[HSE06] C10H8ClN3O2 in P-1: calculated energy band gap = 2.60 eV
[r2SCAN] Ti3PtSr4O12 in P4/m: calculated energy band gap = 1.48 eV
[r2SCAN] CaVO5As in P2_1: calculated energy band gap = 0.34 eV
[r2SCAN+rVV10] ZrPm2Cs2Se6 in C2/m (remark: 4f levels left out): calculated energy band gap = 1.76 eV
[HSE06] UCs2S2Cl4 in C2/m: calculated energy band gap = 2.83 eV
[HSE06] Nb2CoSr3O9 in C2/m: calculated energy band gap = 3.00 eV
[HSE06] CoBi2O6 in P321: calculated energy band gap = 0.00 eV
[HSE06] C8H16N6NiO4 in P2_1/c: calculated energy band gap = 4.58 eV
[HSE06] Ga3AgAs2Se2 in P-4m2: calculated energy band gap = 0.95 eV
[HSE06] SnPd7Sb2Te2 in I4/mmm: calculated energy band gap = 0.00 eV
[GW (G0W0 from r2SCAN)] Zn2Mo3O8 in P63mc: calculated energy band gap = 2.90 eV; vs experiment: band gap = 1.9 eV
[HSE06] CrTlBr3 in Pm-3m: calculated energy band gap = 0.00 eV